Simulation summary

P42/nmc tetragonal ZrO₂ containing 12.5% scandium and 6.25% molybdenum on the metal sites, unstressed, disorder represented by a single Zr₂₆Sc₄Mo₂O₆₄ quasirandom cell by r2SCAN+rVV10 -> effective coordination number (ECN) of O 3.2, average first-shell bond length of O 2.111 Å
cation–anion codoped Pca2₁ Hf₀.₅Zr₀.₅O₂ (Al on 3.12% of cation sites, H on 1.56% of anion sites), unstressed, disorder represented by a single Zr₁₆Hf₁₅AlO₆₃H quasirandom cell by r2SCAN+rVV10 -> effective coordination number (ECN) of O 3.4, average first-shell bond length of O 2.127 Å, effective coordination number (ECN) of H 2.9, average first-shell bond length of H 2.047 Å